- Cu [Fm-3m], Rh-F pair (Rh on Cu's site and F on Cu's site), 108-site supercell, 4.02 Å apart, on lattice sites 3.57 Å apart, sharing no host neighbours: DFT (r2SCAN) nearest F–Cu separation 2.22 angstrom, displacement of F from the ideal lattice site 0.46 angstrom
- bare tetragonal SrTiO3(001), SrO-ended, ordered monolayer of the alcohol C10H5F17O (R-OH → RO* + H*, R = 1H,1H,2H,2H-perfluorodecyl, H* on a surface anion): optB88-vdW on rev-vdW-DF2 geometries (remark: not checked against measurements; a small difference, which magnifies errors) differential reaction energy per molecule from 1.65 to 2.20 molecules/nm² (negative = favorable) -2.2 eV, differential reaction energy per molecule from 2.20 to 3.30 molecules/nm² (negative = favorable) -2.3 eV
- CH₃CHOH on Ru(0001) with 3.1 Me-amd nm⁻² preadsorbed, 1.59 nm² cell, Me-amd: N,N'-dimethylacetamidinate: rev-vdW-DF2 minimum adsorbate–surface C–Ru distance 2.15 angstrom, minimum adsorbate–surface O–Ru distance 2.29 angstrom, r_max(C–H), adsorbate-internal bonds 1.12 angstrom, internal C-C bond length of the adsorbate 1.51 angstrom, d(C–O) in the adsorbate 1.48 angstrom, d(O–H) in the adsorbate 1.00 angstrom
- LiF(100), ligand transfer F* + SiHCl3 → Cl* + SiHFCl2, which hands Cl to a top Li atom (originally bonded to 5 F), periodic surface cell, 1.18 nm² in area: r2SCAN+rVV10 (remark: not checked against measurements) E_ads of the reactant prior to reaction (more negative = stronger binding) -0.38 eV, ΔE_rxn (separated reactants → separated products) -0.22 eV, ΔE from separated reactants to adsorbed products, prior to desorption -0.66 eV, E_des of the gaseous product 0.44 eV